{"formula": "Ni2Pd5Sb", "sg": "I4/mmm", "xc": "hybrid DFT (HSE06)", "density of states within about 0.2 eV of the Fermi level [states/eV per atom]": 0.333, "spin polarisation near the Fermi level [%]": -12.72, "largest spin moment on one atom [μB]": 1.336}